First-principles data

the aqueous oxidation of the Si-H bond of Si(SiH3)(PH2)(OH)-H (a cluster model of silicon with phosphorus) by H2O2, 3 further explicit waters, etchant at 1 mol/L, multistep oxidation / DLPNO-CCSD(T)/CBS//B3LYP-D4 plus ωB97M-V/SMD solvation (remark: this method missed its lab check) / overall free-energy barrier ΔG‡ (25 °C, largest climb from the reactants or any earlier minimum) 119.3 kJ/mol / log10 of the Eyring rate constant per bond (s⁻¹) at 25 °C and 1 M etchant -8.1
low-density amorphous InGaZnO4 (5.24 g/cm³), O atom (bonded to 1 Ga and 3 Zn at 1.90 to 2.04 Å), melt-quench model no. 7, without defects / LAK on r2SCAN geometries (remark: such values missed their lab check; a learned potential made the glass) / ¹⁷O quadrupolar coupling constant C_Q -1.21 MHz
AlMe3 adsorbed on fluorinated bixbyite Y2O3(111), with 3.1 bridging F per nm², molecular adsorption, coverage 0.52 nm⁻² / rev-vdW-DF2//r2SCAN+rVV10 (remark: not checked against measurements; counts from the monomer, though the vapour can be largely dimers) / adsorption energy (negative if bound) -2.16 eV
surface reaction CH2C(O)CHO(ads) + O(ads) → CH2C(O)CO(ads) + OH(ads) on Cu(111) / r2SCAN+rVV10//rev-vdW-DF2 (remark: the same calculation in rev-vdW-DF2 missed its lab check) / activation energy relative to the separately adsorbed reactants 1.39 eV
amorphous indium gallium zinc oxide with an atomic ratio of In:Ga:Zn = 2:3:1, Zn atom (bonded to 4 O; 2.14 Å from the defect) at an O vacancy (charge 0; the missing O was bonded to 2 In, 1 Ga and 1 Zn; nearest metals Ga at 1.6 Å, In at 1.7 Å, Zn at 2.1 Å, In at 2.5 Å and In at 3.5 Å) / DFT-r2SCAN (remark: not checked against measurements; a learned potential made the glass; with the core hole its sign may differ) / Zn 1s binding energy shift in the initial-state approximation, relative to the Zn mean in the pristine film 0.48 eV / change in the atom's initial-state Zn 1s binding energy on introducing the defect 0.20 eV
W(110) (clean surface), (cyclopentadienyl)trimethoxohafnium adsorbed on a full inhibitor layer of aniline (bound by aniline → C6H6N* + ½ H2; 2.0 per nm²), less one molecule per cell,, 1.48 nm² surface unit cell, gas-phase pressure of 10 Pa / transition-state theory on r2SCAN+rVV10 (remark: not checked against measurements; with estimated vibrations) / log10 of the equilibrium fractional coverage of the molecular (non-dissociated) precursor state at 250 °C, ignoring its reactions 0.0
rhombohedral dibismuth tritelluride, interstitial Cu / DFT-HSE06 (remark: a lower state may be missing; this method missed its lab check) / most positive stable charge state 1 e / minimum stable charge q_min 0.00 e
full-Heusler LiIrGa2, structure optimized with r2SCAN / PBEsol + Boltzmann transport with a constant mean free path (remark: not checked against measurements) / orbital contribution to the transverse MR ratio (3-axis avg., B·λ = 100 T·nm) 0.38 % / orbital contribution to the transverse MR ratio (3-axis avg., B·λ = 1000 T·nm) 16 % / orbital magnetoresistance with field parallel to current (average of three axes, B times mean free path = 100 T nm) 0.30 % / orbital magnetoresistance with field parallel to current (average of three axes, B times mean free path = 1000 T nm) 11 %
free-standing ZrO2 slab (parent phase: tetragonal P42/nmc, orientation: (001), cation layers: 2), both surfaces with 2 × (2 F in place of one O) per 26 Å² cell each, indexed to a 3.6 Å × 3.6 Å × 5.2 Å cell / r2SCAN+rVV10 (remark: not checked against measurements; the film left that phase as it relaxed, and what it became depends on the search) / mean nearest-neighbor cation–anion distance in cation layer 1 from the surface (two-face average) 2.105 Å
La-doped polar orthorhombic (Pca2_1) Hf0.5Zr0.5O2 with La on 6.25% of cation sites, compensating vacancies on 1.56% and uncompensated vacancies on 3.12% of the O sites, cell and ions relaxed to zero stress, single Hf15Zr15La2O61 SQS cell / DFT-PBEsol (remark: not checked against measurements) / lattice constant a 5.263 Å / lattice constant b 5.055 Å / c lattice parameter 5.085 Å
(101) face of α-cristobalite (SiO2) bearing 4.9 silicon–hydrogen bonds per square nanometer, reaction Si-H* + MoOCl4 → Si-Cl* + MoHOCl3, 1.63 nm² supercell / optB88-vdW//r2SCAN+rVV10 (remark: not checked against measurements) / final-state energy with products adsorbed, relative to reactants at infinite separation -0.65 eV / energy of the separated products relative to the separated reactants -0.24 eV / gaseous product desorption energy 0.41 eV
nickel monosilicide (Pnma, no. 62), vacancy-mediated migration of Sn, Si-site species + V_Si pair, cell setting b < a < c, chemical-potential range cut off by elemental precipitation or spontaneous vacancies, stability against other compounds not imposed / PBEsol on r2SCAN geometries (remark: the same calculation in r2SCAN missed its lab check; an upper bound; diffusion in real samples may be far faster) / diffusion activation energy at the equilibrium vacancy concentration under Ni-rich conditions 2.16 eV / diffusion activation energy at the equilibrium vacancy concentration under Si-rich conditions 3.34 eV
individual Rh adatom on the (100) face of rhodium / r2SCAN+rVV10 (remark: this method missed its lab check on barriers; the program warned about an electronic state) / hopping barrier along the easiest diffusion direction 0.937 eV / Ea (exchange mechanism, adatom with surface atom) 1.143 eV
S substituting for Co at the coincidence interface of Si-terminated CoSi2(111) with Ru(0001), most stable site, solute coverage 1 per 0.86 nm², surface-cell ratio 7:13, rotation angle 5.2°, Ru strain 2% and 2% / DFT-r2SCAN (remark: an idealized interface, with no sites tried inside the Ru) / smallest S-Si spacing around the S solute 2.35 Å / q_Bader of the S solute -1.37 e / Voronoi atomic volume of segregated S 16.1 Å^3
gaseous AlF(C2H5)2 / ωB97M-V//r2SCAN+rVV10 (remark: only r2SCAN+rVV10 has a lab check's verdict) / E(dimer) − 2E(monomer), per dimer -1.96 eV
appearance of F⁺ from gaseous SF5 under electron impact (co-products: SF4 + 2 e⁻) / r2SCAN-D4//ωB97X-D3(BJ) (remark: not checked against measurements) / 0 K thermochemical threshold energy 19.53 eV
gaseous c-C4H2F4, name: 3,3,4,4-tetrafluorocyclobutene / ωB97M-V//ωB97X-D3(BJ) / vertical IP 11.79 eV / adiabatic electron affinity (AEA) 0.04 eV
protonolysis reaction TaCl5(g) + N2H4(g) → Ta(NH2NH)Cl4(g) + HCl(g) / ωB97X-D3(BJ) / singlet TS entropy with respect to the isolated reactants (step 1 of 2, 298 K, 1 bar) -185.9 J/(mol K) / zero-point energy contribution to the transition-state enthalpy relative to the separated reactants (singlet pathway, step 1 of 2) 5.6 kJ/mol
IrH(PF3)4 adsorbed on Si-terminated IrSi(011) (axes b < a < c) precovered with 5.1 Cl per nm², 1.57 nm² cell / rev-vdW-DF2 / longest Ir-P bond length in the adsorbate 2.25 Å / longest F-P bond length in the adsorbate 1.58 Å / length of the Ir–H bond in the adsorbed state 1.64 Å
gas-phase ion-pair formation e⁻ + InMe2(NHtBu) → InMe(NHtBu)⁺ + CH3⁻ + e⁻ / B2GP-PLYP-D3(BJ)//ωB97X-D3(BJ) (remark: not checked against measurements) / 0 K thermochemical threshold energy 8.53 eV
the reaction MoO(OH)Br2* + H* → MoOBr2* + H2O* on Mo(111) / harmonic transition-state theory on RPBE//rev-vdW-DF2 (remark: the barrier may be far too high, as the path may not begin at the reactant's lowest pose; only an estimate, as no saddle converged; further bonds break past the saddle) / log10 of the site-normalized forward rate constant in s⁻¹ at unit coverages, 200 °C 2.4 / log10 of the site-normalized forward rate constant in s⁻¹ at unit coverages, 300 °C 4.4 / log10 of the site-normalized forward rate constant in s⁻¹ at unit coverages, 400 °C 5.9 / log10 of the site-normalized backward rate constant in s⁻¹ at unit coverages, 300 °C 7.5
aqueous cleavage of the Si-Si bond of SiH-Si across the dimer of a nine-atom cage cut from Si(100) and capped with H (a cluster model of silicon) by F⁻, 1 M etchant, 3 more waters treated explicitly, associative channel / ωB97M-V/C-PCM//B3LYP-D4 (remark: this method missed its lab check; no saddle was found, so a constrained structure stands in for it) / free energy of the Si–Si cleavage transition state TS2 at 25 °C relative to the reactants at infinite separation 56.2 kJ/mol / Gibbs energy of the third activated complex (Si-O bond forming) minus the summed Gibbs energies of the individual reactants at 25 °C 66.2 kJ/mol
gas-phase dissociation SiHMe(OEt) → SiHMe + OEt / B2GP-PLYP-D3(BJ)//ωB97X-D3(BJ) (remark: not checked against measurements; a structure keeps a stray imaginary mode) / bond dissociation energy at 0 K 3.84 eV
Ru(0001)-p(2×2)-O (θ = 1/4, hcp sites), Cl atom (bonded to Al; one of 2 alike) of intact adsorbed AlCl3, at a coverage of 0.99/nm² / RPBE ΔSCF on r2SCAN+rVV10 geometries (remark: its lab check passed, but had no case like this) / Cl 2p3/2 binding energy (referenced to the Fermi level, calibrated to one measured line) 198.76 eV
gaseous PH2Cl, name: chlorophosphine / binary-encounter-Bethe (BEB) theory on Hartree-Fock orbitals with an ωB97M-V threshold (remark: not checked against measurements) / peak value of the total electron ionisation cross-section Q_ion 7.41 Å² / incident electron energy at maximum ionization cross section 65 eV
V_O with 2 added H near the a-Al2O3/a-InGa3Zn2O8 interface, in the amorphous InGa3Zn2O8, 0.3 Å away from interface 1 / DFT-r2SCAN (remark: one site in one model; includes a wider rearrangement of the stack; a lower structure may be missing; the passivant doesn't stay bonded at the defect; a nearby site is lower; a lower state of another sort isn't counted; an unsure charge correction; its depth differs with its charge; not checked against measurements) / ΔE_pass relative to H2 molecules, EF at mid-gap of a-InGa3Zn2O8 (negative = exothermic) -1.25 eV
zinc-blende Si0.5Ge0.5, Si self-interstitial, an ordered alloy, charge -1, spin 1/2, about C1 symmetry, nucleus: Si with 3 Ge at 2.34 to 2.56 Å and 1 Si at 2.46 Å, part of the defect, 2.55 Å from the atom with the most spin / r2SCAN on HSE06 geometries (remark: the state is in doubt; probably depends on the cell's size) / Voronoi spin population of the atom 0.149 electrons
amorphous Si3N4 with 4.3 NH2 and 4.3 NH per nm², etch step (*N)3SiF + HF(g) + H2O(g) → (*N)2SiF2 + *NH + H2O(g) (HF breaking the Si-N back bond, with H2O as the proton's relay), initial Si site coordination: 1 F at 1.59 Å + 3 N at 1.73/1.76/1.78 Å, A_cell = 1.16 nm² / RPBE//r2SCAN+rVV10 (remark: r2SCAN+rVV10 missed its lab check on barriers; its edge-sharing tetrahedra may be unusually reactive; one patch of a glass that a learned potential made; one site of one small amorphous model; the surface is metastable, as it has a lower form) / energy barrier from the adsorbed state 1.32 eV / apparent activation barrier relative to the separated reactants 0.48 eV
self-trapped holes (a peroxide at charge +2) in amorphous In-Ga oxide (In:Ga = 1:1), on atoms within a few Å of an O site at the top of the valence band, originally bonded to Ga at 1.85 Å, In at 2.02 Å, In at 2.22 Å / DD-PBE0 (remark: a learned potential made the glass; not checked against measurements, and a related check on crystals missed; one site in one model) / (0/2+) level's depth below the conduction band minimum 1.75 eV / (0/2+) level relative to the valence band maximum 1.78 eV
gaseous Fe(PF3)3, name: tris(trifluorophosphine)iron / ωB97M-V without VV10//ωB97X-D3(BJ) / permanent dipole moment (PDM) 3.28 D
AlN(10-10) passivated with NH2 on Al and H on N, one on each top-layer atom, reaction N-AlCl2* + N2H4 → N-AlCl(NHNH2)* + HCl (co-reactant's ligand exchange; following N-H* + AlCl3 → N-AlCl2* + HCl; the grafted Al is bonded to one N and two NH2 of the surface), 0.93 nm² surface cell / transition-state theory on RPBE//r2SCAN+rVV10 (remark: r2SCAN+rVV10 missed its lab check on barriers; a higher saddle may lie on the way; the products lie above the transition state) / decadic logarithm of the rate per available site in 1/s, from the gas phase over the barrier, at 1 Torr and 100 °C -12.5 / decadic logarithm of the rate per available site in 1/s, from the gas phase over the barrier, at 1 Torr and 200 °C -9.7 / decadic logarithm of the rate per available site in 1/s, from the gas phase over the barrier, at 1 Torr and 300 °C -7.9 / decadic logarithm of the rate per available site in 1/s, from the gas phase over the barrier, at 1 Torr and 400 °C -6.6
cubic Laves phase CuBe2 / DFT-PBEsol (remark: not checked against measurements) / electron-phonon coupling strength λ 0.173 / transport electron-phonon coupling constant λtr 0.188 / logarithmically averaged phonon energy ħω_log 37.8 meV